Simulation summary

Within r²SCAN+rVV10, orthorhombic BaTiO$_{3}$(100) with a BaZrO$_{3}$(100) overlayer is found to have a separation work of 2.90 J m-2, a shortest interatomic distance across the interface of 1.97 Å and an interface dipole barrier of -3.27 eV.

NdBO$_{3}$(100) with a KF(100) overlayer was studied in r²SCAN+rVV10, where its separation work equals 0.721 J m-2, its shortest interatomic distance across the interface equals 2.33 Å and its interface dipole barrier equals -2.33 eV.

ScNiBi(110) with a SiSe$_{2}$(010) overlayer was studied in r²SCAN+rVV10, where its separation work equals 0.863 J m-2, its shortest interatomic distance across the interface equals 2.36 Å and its interface dipole barrier equals 0.784 eV.

Fm-3m TiN(100) on I4/mmm Sr2TiO4(001) was studied in r²SCAN+rVV10 (remark: this method failed a lab check: work of separation), where its separation work equals 0.887 J m-2.

Ti$_{2}$O(10-10) with a CrO$_{2}$(110) overlayer, coincidence cell 3 was studied in r²SCAN+rVV10, where its separation work equals 6.23 J m-2, its shortest interatomic distance across the interface equals 1.89 Å and its work function difference (CrO$_{2}$ minus Ti$_{2}$O) equals 2.41 eV.

Within r²SCAN+rVV10, Ca$_{2}$Sn(001) with a NaCl(100) overlayer is found to have a separation work of 0.384 J m-2, a shortest interatomic distance across the interface of 3.01 Å and an interface dipole barrier of -1.23 eV.

Cu$_{2}$ZnSiS$_{4}$(010) with a CaAg(010) overlayer was studied in r²SCAN+rVV10 (remark: this method failed a lab check: work of separation), where its separation work equals 0.882 J m-2.

Within r²SCAN+rVV10, Zn$_{2}$SnO$_{4}$(010) [spinel (110)] with a ZnGa$_{2}$O$_{4}$(110) overlayer is found to have a separation work of 1.88 J m-2, a shortest interatomic distance across the interface of 1.92 Å and an interface dipole barrier of -0.150 eV.